Calculated properties

When a surface Ta atom (bonded to 10 Ta, and to O of the adsorbate; level with the adsorbate-free surface's top heavy atom; one of 3 alike) beside the adsorbed product of the step Ru(dmbd)(CO)3 → Ru(dmbd)(CO)2* + CO* (dmbd = 2,3-dimethylbutadiene) on clean Ta(110) (surface concentration Γ = 0.81 nm⁻²) is calculated with r2SCAN on r2SCAN+rVV10 geometries (remark: the product may have lower forms), the difference between the highest and lowest initial-state Ta 4f7/2 shifts of like atoms is 0.06 eV.